Simulation summary

Compound & Symmetry & Case & Functional & Result \\
\hline
Ga2AsP & P21/m & 2 + 2 superlattice & GGA-PBE & mean P–neighbor distance (4 nearest neighbors) 2.378 Å; mean As–neighbor distance (4 nearest neighbors) 2.478 Å \\
monoclinic ordered GaSb0.25P0.25As0.5 & No. 6 & 1/1 SL & GGA-PBEsol & mean P–neighbor distance (4 nearest neighbors) 2.409 Å; mean Sb–neighbor distance (4 nearest neighbors) 2.573 Å \\